Simulation summary

1. beta-trisilicon tetranitride, Ge$_{\mathrm{Si}}$–C$_{\mathrm{Si}}$ complex, charge -1, spin 1/2, about C1 symmetry, nucleus: Si with 4 N at 1.73 to 1.75 Å, 2.71 Å from the atom with the most spin: HSE06 hybrid DFT (remark: the isotropic part lacks core polarization) ²⁹Si principal hyperfine coupling constant (smallest in magnitude) -18.9 MHz, median-magnitude eigenvalue of A(²⁹Si) -19.8 MHz, largest-magnitude principal value of the ²⁹Si hyperfine tensor -26.0 MHz
2. quartz (silicon dioxide) (P3$_2$21), F$_{\mathrm{i}}$–Zr$_{\mathrm{Si}}$ complex, charge 0, spin 1/2, about C1 symmetry, nucleus: Si with 4 O at 1.60 to 1.62 Å, 4.58 Å from the atom with the most spin: HSE06 hybrid DFT (remark: the isotropic part lacks core polarization) ²⁹Si principal hyperfine coupling constant (smallest in magnitude) 0.28 MHz, median-magnitude eigenvalue of A(²⁹Si) 1.07 MHz, largest-magnitude principal value of the ²⁹Si hyperfine tensor 1.08 MHz
3. 3C-carborundum (F$\bar{4}$3m), Zn$_{\mathrm{Si}}$, 3C polytype, charge -1, spin 1/2, about C3v symmetry, nucleus: Si with 4 C at 1.84 to 1.90 Å, 4.93 Å from the atom with the most spin, mean of 3 alike: HSE06 hybrid DFT (remark: the isotropic part lacks core polarization) ²⁹Si principal hyperfine coupling constant (smallest in magnitude) -1.30 MHz, median-magnitude eigenvalue of A(²⁹Si) -1.56 MHz, largest-magnitude principal value of the ²⁹Si hyperfine tensor -5.58 MHz
4. elemental silicon, In$_{\mathrm{Si}}$–C$_{\mathrm{Si}}$ complex, charge 0, spin 1/2, about Cs symmetry, nucleus: Si with 4 Si at 2.36 Å, 3.78 Å from the atom with the most spin, mean of 2 alike, the higher in isotropic coupling's size of 2 such: HSE06 hybrid DFT (remark: the cell is far too small for this state; the isotropic part lacks core polarization) ²⁹Si principal hyperfine coupling constant (smallest in magnitude) 0.17 MHz, median-magnitude eigenvalue of A(²⁹Si) -0.25 MHz, largest-magnitude principal value of the ²⁹Si hyperfine tensor -11.6 MHz